Calculated properties

Within PBE, Sn2LaKO6 (Fm-3m) (remark: doubtful) is found to have a unit-cell edge length a of 8.199 Å.